First-principles data

Within DD-PBE0, O_i in amorphous InGaZnO$_{4}$ with a low mass density of 5.53 g/cm³ (at a site where it rests at charge 0 as a peroxide ion, with O bonded to Zn at 2.06 Å, Ga at 2.23 Å, In at 2.43 Å, and O bonded to Zn at 2.03 Å, In at 2.19 Å) (remark: a learned potential made the glass; not checked against measurements, and a related check on crystals missed; a single hole may be bound too weakly; one site in one model) is found to have a (−1/0) level's depth below the conduction band minimum of 1.45 eV, a (−2/−1) level's depth below the conduction band minimum of 1.33 eV, a (−1/0) level relative to the valence band maximum of 2.33 eV and a (−2/−1) level relative to the valence band maximum of 2.44 eV.
Within HISS, the N dopant at the O site of amorphous In-Zn-O with cation ratio In:Zn = 1:5 (4-fold O site, pre-defect Zn–O distances 1.94/1.94/2.03/2.14 Å) (remark: a learned potential made the glass; not checked against measurements, and a related check on crystals missed; a single hole may be bound too weakly; one site in one model) is found to have a (0/+1) level's depth below the conduction band minimum of 1.05 eV, a (−1/0) level's depth below the conduction band minimum of 0.86 eV, a (0/+1) level relative to the valence band maximum of 1.81 eV and a (−1/0) level relative to the valence band maximum of 2.00 eV.
Within HSE06 (relaxed in HSE06), O interstitial in 3:2:1 (In:Ga:Zn) amorphous In-Ga-Zn oxide (at a site where it rests at charge 0 as a peroxide ion, with O bonded to Zn at 2.10 Å, In at 2.13 Å, In at 2.37 Å, and O bonded to Ga at 2.08 Å, In at 2.27 Å, In at 2.58 Å) (remark: a learned potential made the glass; not checked against measurements, and a related check on crystals missed; the RPA puts such levels lower in energy; one site in one model) is found to have a (−2/0) level's depth below the conduction band minimum of 0.76 eV.
V_O in a-In-Ga-O (In:Ga = 1:5) (average of all samples) was studied in HSE06 (relaxed in HSE06) (remark: a learned potential made the glass; not checked against measurements; the RPA puts such levels lower in energy), where its CTL (+2/0) depth from the CBM, most stable site at each charge equals 0.10 eV.
Within hybrid DFT (HSE06), O interstitial in 2:1:3 (In:Ga:Zn) amorphous In-Ga-Zn oxide (at a site where it rests at charge 0 as a peroxide ion, with O bonded to Zn at 1.95 Å, Zn at 1.97 Å, Zn at 2.43 Å, and O bonded to Zn at 1.95 Å, In at 2.22 Å) (remark: a learned potential made the glass; not checked against measurements, and a related check on crystals missed; the RPA puts such levels lower in energy; one site in one model) is found to have a (−2/0) level's depth below the conduction band minimum of 0.73 eV.
Within hybrid DFT (HSE06), oxygen interstitial defect in a-In-Ga-O, In/Ga = 1/1 (site whose q = 0 optimized structure is a peroxide, cation distances 1.92 Å (Ga) and 2.27 Å (In) for one O, 1.91 and 2.05 Å (both Ga) for the other) (remark: a learned potential made the glass; not checked against measurements, and a related check on crystals missed; a single hole may be bound too weakly; one site in one model) is found to have a (−1/0) level's depth below the conduction band minimum of 0.19 eV, a (−2/−1) level's depth below the conduction band minimum of 1.11 eV, a (−1/0) level relative to the valence band maximum of 2.45 eV and a (−2/−1) level relative to the valence band maximum of 1.52 eV.
Within DD-PBE0, hydrogen interstitial defect in a-In-Zn-O, In/Zn = 1/2 (model 3 (156 atoms/cell)) (remark: a learned potential made the glass; not checked against measurements) is found to have a thermodynamic transition level (+1/-1) below E$_{C}$ (most favorable site per charge state, only hydride configurations at q = -1) of -0.78 eV and a CTL (+1/-1) depth from the CBM, most stable site at each charge of -0.35 eV.
Within DD-PBE0, an interstitial O$_{2}$ molecule in 10:1:1 amorphous In-Ga-Zn oxide (ratio In:Ga:Zn) (in the configuration beside a void that for defect charge 0 is triplet-state O$_{2}$, one oxygen atom having a 2.32 Å bond to zinc and the other no bond to a metal) (remark: a learned potential made the glass; not checked against measurements, and a related check on crystals missed; one site in one model) is found to have a (−2/0) level's depth below the conduction band minimum of 0.43 eV, a (−1/0) level's depth below the conduction band minimum of 0.62 eV and a (−2/−1) level's depth below the conduction band minimum of 0.24 eV.
N on O's site in amorphous In-Ga oxide (In:Ga = 1:2) (at an O site originally bonded to Ga at 1.90 Å, Ga at 1.90 Å, Ga at 1.97 Å, In at 2.54 Å) was studied in DFT (r2SCAN) (remark: a learned potential made the glass; not checked against measurements, and a related check on crystals missed; the RPA puts such levels lower in energy; one site in one model), where its (−1/+1) level's depth below the conduction band minimum equals 1.30 eV.
oxygen vacancy (V_O) in amorphous indium gallium zinc oxide with In:Ga:Zn = 2:1:1 (model 3 (171 atoms/cell)) was studied in DD-PBE0 (remark: a learned potential made the glass; not checked against measurements), where its CTL (+2/0) depth from the CBM, most stable site at each charge equals 0.03 eV.
Within hybrid DFT (HSE06), an interstitial O2 molecule in amorphous In-Zn oxide (In:Zn = 2:1) (at a site beside a void where it rests at charge 0 as a triplet O2 molecule, with O bonded to no metal, and O bonded to no metal) (remark: a learned potential made the glass; not checked against measurements, and a related check on crystals missed; one site in one model) is found to have a (−2/0) level's depth below the conduction band minimum of 0.64 eV, a (−1/0) level's depth below the conduction band minimum of 0.75 eV and a (−2/−1) level's depth below the conduction band minimum of 0.53 eV.
self-trapped holes (a peroxide at charge +2) in amorphous In-Ga-Zn oxide (In:Ga:Zn = 1:1:2) (on atoms within a few Å of an O site at the top of the valence band, originally bonded to Zn at 1.83 Å, Zn at 1.91 Å, Zn at 1.92 Å) was studied in hybrid DFT (HSE06) (remark: a learned potential made the glass; not checked against measurements, and a related check on crystals missed; one site in one model), where its (0/+2) level's depth below the conduction band minimum equals 1.88 eV and its (0/+2) level relative to the valence band maximum equals 0.63 eV.
oxygen vacancy (V_O) in amorphous indium gallium zinc oxide with In:Ga:Zn = 1:3:2 (model 5 (168 atoms/cell)) was studied in DD-PBE0 (remark: a learned potential made the glass; not checked against measurements), where its CTL (+2/0) depth from the CBM, most stable site at each charge equals 0.58 eV.
the O-site N dopant in amorphous InGaZnO (In/Ga/Zn = 4/2/3) (O site with Ga–O = 1.83 Å, Zn–O = 2.03 Å and In–O = 2.18 Å before defect formation) was studied in hybrid DFT (HSE06) (remark: a learned potential made the glass; not checked against measurements, and a related check on crystals missed; the RPA puts such levels lower in energy; one site in one model), where its (−1/+1) level's depth below the conduction band minimum equals 0.51 eV.